We ran r2SCAN on Mo at a substitutional site in diamond (C) (ground-state structure at each charge state q) and found that its charge-state +1 relaxation volume, Fermi level pinned to the valence band edge is 14.4 Å3, its V_rel (q = +1, EF = CBM) is 15.2 Å3, its (dE_f/dε_∥)_min over orientations, (001) biaxial strain, tension positive, q = +1, EF = E_VBM is -782 meV/%, its upper bound over defect orientations of the formation energy change per unit tensile biaxial strain in the (001) plane, charge +1, Fermi level at VBM is -605 meV/%, its dE_f/dε for uniaxial stress ∥ [110] (ε > 0 in tension, q = +1, EF = E_VBM, min. over orientations) is -386 meV/% and its formation energy change per unit tensile strain under [110] uniaxial stress, highest value over orientations, q = +1, EF at the valence band maximum is -299 meV/%.
We ran r²SCAN with half a core hole on an O atom (neighbours Zn at 1.98 Å (which has 4 O), Zn at 2.05 Å (4 O), Zn at 2.05 Å (4 O), In at 2.22 Å (5 O); 2.46 Å from the defect) at an O vacancy (charge +2; the missing O was bonded to 1 In and 3 Zn; nearest metals Zn at 2.2 Å, In at 2.3 Å, Zn at 2.3 Å, Zn at 2.5 Å and Zn at 3.3 Å) in amorphous In-Zn oxide (In:Zn = 1:5) (1 eV broadening, energy scale calibrated to ZnO's measured peak) (remark: such values missed their lab check; a learned potential made the glass) and found that its O K-edge absorption onset at a cross section of 0.25 Mb is 531.54 eV, its spectral centroid Ec of the oxygen K-edge absorption in the range 528 to 548 eV is 538.31 eV and its photon energy hν of the single maximum in the O K-edge photoabsorption cross-section is 535.5 eV.
We ran r2SCAN on an extra Zn atom in amorphous Na2Si2O5 (mean over cells' lowest sites) (remark: not checked against measurements; a learned potential made the glass) and found that its (2+/0) CTL above the VBM is 2.76 eV.
When Cl at an interstitial site in Ti (P6₃/mmc) (lowest-energy site, Cl coordinated by 6 Ti) is calculated with r2SCAN, the shortest Cl-Ti interatomic distance is 2.29 angstrom and the distance from Cl to the nearest ideal Ti lattice site is 2.05 angstrom.
When the H-decorated V_N near the interface of h-BN on 1L MoS₂ (1.8 Å into the h-BN from interface 1) is calculated with HSE06+D3(BJ) (remark: one site in one model; includes a wider rearrangement of the stack; its depth differs with its charge; not checked against measurements), the energy gain on capture of a free H atom (positive if bound) without change of the charge state +1 is 1.64 eV, the Eb (>0 bound, free H atom reference) at midgap EF in ML MoS₂ is 2.20 eV and the E_bind (free H atom reference, >0 = bound), EF = E_CBM of single-layer MoS₂ is 3.26 eV.
We ran TASK on interstitial O near the interface of SiO₂ with the polar 4H-SiC faces, (0001) and (000-1) (2.0 Å into the amorphous SiO2 from interface 2, the C face, (000-1), of 4H-SiC against SiO2, bonded to 1 O + 1 Si at charge 0, bonded to 2 Si at charge -2) (remark: one site in one model; its rebonding leaves an atom further out short of a bond; not converged with the cell's size; its depth differs with its charge; the same calculation in HSE06 missed its lab check) and found that its E(-1/-2) − EV in terms of the 4H-SiC valence band edge is 1.80 eV.
We ran r2SCAN on As on Zn's site in ZnTe (F-43m) (charge +1) and found that its isotropic on-site force constant of As is 6.3 eV/Å².
When Cd on Zn's site in MgZn3Se4 (P-43m) (an ordered alloy, with the pure elements as reservoirs) is calculated with r²SCAN with HSE06 band edges (remark: not checked against measurements), the formation energy (EF = Eg/2) is 0.21 eV and the ground-state defect charge for EF − EV = Eg/2 is 0.00 e.
When an In atom (with a share of the trapped electrons; neighbours O at 2.16, 2.18, 2.21, 2.32 and 2.43 Å; nearest metal In at 2.83 Å; 2.75 Å from the defect) at interstitial H (charge -1; as a hydroxyl; nearest metals In at 2.5 Å, In at 2.6 Å, In at 2.8 Å, In at 2.8 Å and In at 3.0 Å) in In₂O₃ (amorphous) is calculated with r2SCAN (remark: such values missed their lab check, which had only other elements; a learned potential made the glass; it may ionize in a larger cell; metals trap two of the electrons, and in HSE06 such forms are almost never as stable as charge +1; includes a lasting rearrangement of the glass), the ¹¹⁵In C_Q is -141 MHz and the asymmetry parameter of the nuclear quadrupole interaction is 0.79.
When the band of the symmetric Ru-C stretch of CH bonded to two C and Ru (mixed with the Ru-O stretch of OH bonded to Ru and Si; one mode per cell) at the reacting site before the step O-H* + O-Ru(C5H5)* → (O)2Ru* + CpH (earlier: RuCp2 binds at O-H and loses Cp as CpH) on a-SiO₂ (4.1 OH/nm²) (in-plane cell area of 1.5 nm²) is calculated with r²SCAN+rVV10 (remark: not checked against measurements; one small patch, and a learned potential made the glass; less sure, as it couples to atoms that were held), the infrared band strength per cell for out-of-plane polarisation is 0.5 km/mol.
We ran r²SCAN+rVV10 on the band of the up-and-down vibration of H bonded to three Ru (one mode per cell) at the reacting site before the step Cl* + H* → HCl (earlier: HCl dissociates at a bond to H) on clean Ru(0001) surface (in-plane cell area of 1.0 nm²) (remark: not checked against measurements) and found that its infrared band strength per cell for out-of-plane polarisation is 0.3 km/mol.
We ran optB88-vdW//rev-vdW-DF2 on the AlH₃* + NiCl₂* → AlH₃Cl* + NiCl* step on the (100) surface of NiAl with Al termination (remark: this method puts whole depositions too far uphill) and found that its reaction energy E_rxn, non-interacting separate adsorbates is -0.03 eV.
We ran binary-encounter-Bethe (BEB) theory on G0W0 levels//ωB97X-D3(BJ) on gaseous SiH2(iBu) (name: dihydrido(isobutyl)silicon) (remark: not checked against measurements) and found that its total electron-impact ionization cross section at 70 eV is 16.3 Å², its total electron-impact ionization cross section at 100 eV is 15.5 Å², its total electron-impact ionization cross section at 200 eV is 11.9 Å², its total electron-impact ionization cross section at 500 eV is 6.79 Å² and its total electron-impact ionization cross section at 1000 eV is 4.07 Å².
We ran LAK on r²SCAN geometries on an In atom (neighbours O at 2.04, 2.06, 2.13, 2.19 and 2.20 Å; nearest metal Ga at 2.85 Å; 7.24 Å from the defect) at an O vacancy holding one H (charge 0; as H on metal; the missing O was bonded to 1 In, 1 Ga and 2 Zn; nearest metals Zn at 2.0 Å, Zn at 2.0 Å, Ga at 2.5 Å, In at 2.6 Å and Ga at 3.3 Å) in InGaZnO₄ (amorphous) (remark: not checked against measurements; a learned potential made the glass; the isotropic part lacks core polarization; this form is never the stable one in HSE06) and found that its A_iso(¹¹⁵In) is 50.8 MHz, its weakest principal hyperfine coupling to the indium-115 nucleus is 49.3 MHz, its principal value of A(¹¹⁵In) with the second-largest magnitude is 49.9 MHz and its largest-magnitude principal value of the ¹¹⁵In hyperfine tensor is 53.2 MHz.
When a defect pair of Al at the Si position and Al at the Si position in 4H-SiC (ground-state structure at each charge state q) is calculated with HSE06 (remark: not checked against measurements), the charge-state -1 relaxation volume, Fermi level pinned to the valence band edge is 7.4 Å3, the V_rel (q = -1, EF = CBM) is 7.0 Å3, the dE_f/dε_∥ ((001) biaxial strain, tension positive, charge state -1, EF = E_VBM) is -120 meV/%, the dE_f/dε for uniaxial stress ∥ [100] (ε > 0 in tension, q = -1, EF = E_VBM, min. over orientations) is -81 meV/% and the formation energy change per unit tensile strain under [100] uniaxial stress, highest value over orientations, q = -1, EF at the valence band maximum is 20 meV/%.
We ran HSE06 on a defect pair of In at the Ga position and a Ga vacancy defect in GaN (charge -2, spin 1/2, about Cs symmetry, nucleus: Ga with 4 N at 1.90 to 1.97 Å, 1.9 Å from the atom with the most spin, mean of 2 alike) (remark: the isotropic part lacks core polarization) and found that its isotropic hyperfine parameter a(⁶⁹Ga) is -93.9 MHz and its dipolar hyperfine coupling T(⁶⁹Ga) (A∥ = A_iso + 2T) is 0.98 MHz.
When Au interstitial in a-Zr₄₁Si₁₁N₄₈ (starting positions at the largest voids, after relaxation, mean over sites) is calculated with PBEsol on r²SCAN geometries (remark: not checked against measurements; a learned potential made the glass), the dissolution energy relative to bulk Au is 0.31 eV.
We ran PBEsol on the band of the Hf-O stretch of O bonded to two Hf (one mode per cell) at the reacting site after the step O-H* + O-HfCl3* → (O)2HfCl2* + HCl (earlier: HfCl4 binds at O-H and loses Cl as HCl) on OH-covered monoclinic HfO₂(1̄11) (2.3 terminal OH nm⁻², 2.3 bridging OH nm⁻²) (in-plane cell area of 1.3 nm²) (remark: the product may have lower forms) and found that its ⟨d⟩ of the stretching bonds is 2.025 angstrom.
We ran RPBE//rev-vdW-DF2 on the dissociation of adsorbed Si₂Cl₆ into adsorbed SiCl₂SiCl₃ and Cl on CH₂CHCH₂-precovered Ni/Si-terminated NiSi(111) (1.7 CH₂CHCH₂/nm²) (in-plane cell area 1.16 nm²) and found that its transition-state energy referenced to the vapor-phase reactant is 1.58 eV and its transition-state destabilisation relative to the clean surface, both energies referenced to the gas (positive = less stable) is 0.31 eV.
We ran rev-vdW-DF2 on r²SCAN+rVV10 geometries on one CO₂ molecule on free-standing monolayer h-BN with a pyrene-shaped 16-atom pore (four fused rings) whose 10 edge atoms are each terminated by one H (two-sided asymmetry of the relaxed defect, with one side defined as upper) (remark: r2SCAN+rVV10 missed its lab check on the few such cases measured; partly strain, at r2SCAN+rVV10's lattice constant) and found that its Eb for crossing the sheet from the upper-side physisorption well is 0.066 eV.
We ran RPBE//r²SCAN+rVV10 on the reaction Y(OCH3)* + F* + CH3OH(g) → Y(OCH3)2* + HF(g) at a top Y atom (originally bonded to 8 F) on (010) YF₃ (surface area of 1.66 nm² per cell) (remark: not checked against measurements) and found that its reaction energy of the ligand's uptake is 0.81 eV.
We ran LAK on r²SCAN geometries on an O atom (bonded to 4 In; 2.86 Å from the defect) at an O vacancy with one H 4.0 Å away (charge -1; as H on metal; the missing O was bonded to 4 In; the metals nearest to the vacant site are In at 1.7 Å, In at 1.9 Å, In at 2.0 Å, Zn at 3.7 Å and Ga at 3.8 Å) in a-InGaZnO (In:Ga:Zn = 4:1:1) (remark: such values missed their lab check; a learned potential made the glass; metals trap two of the electrons, and in HSE06 such forms are almost never as stable as charge +1; the sign means little, as η is near 1) and found that its ¹⁷O quadrupole coupling C_Q (eQV_zz/h) is -2.46 MHz.
When a regular Si atom (as a self-trapping site) (charge -2; 1.0 Å into the amorphous Si3N4 from the interface; nearest its centre are Si at 0.0 Å, O at 1.6 Å and O at 1.6 Å) in a stack of SiO₂ over Si₃N₄ is calculated with PBEsol on HSE06 geometries (remark: atoms' shifts narrowly missed their lab check; one small model of the interface; a lower structure may be missing), the Si 2p ΔBE due to the defect (initial state, single atom, r = 0.0 Å from the defect centre) is -1.15 eV, the initial-state O 1s core-electron binding energy shift (ΔCEBE) induced by the defect on one atom lying 1.6 Å from its centre, the lower in value of 2 classes at that radius is -1.64 eV, the defect-induced O 1s core-level binding energy shift (initial-state approximation, mean of 2 atoms at 1.6 Å from the defect centre, higher-valued of 2 groups there) is -1.12 eV, the N 1s ΔBE due to the defect (initial state, single atom, r = 1.7 Å from the defect centre) is -1.03 eV, the initial-state Si 2p core-electron binding energy shift (ΔCEBE) induced by the defect on one atom lying 2.9 Å from its centre, the lower in value of 2 classes at that radius is -1.06 eV and the defect-induced Si 2p XPS binding energy shift in the initial-state approximation for the one atom of the higher-valued of 2 types located 2.9 Å from the center of the defect is -0.92 eV.
When the gas-phase metathesis reaction Mo(N(CH₃)₂)4 + AlH₃ ⟶ MoH(N(CH₃)₂)3 + AlH₂(N(CH₃)₂) is calculated with r²SCAN-D4//ωB97X-D3(BJ) (remark: not checked against measurements), the TS enthalpy at 298 K relative to separated reactants (singlet pathway, step 1 of 2) is -15.4 kJ/mol.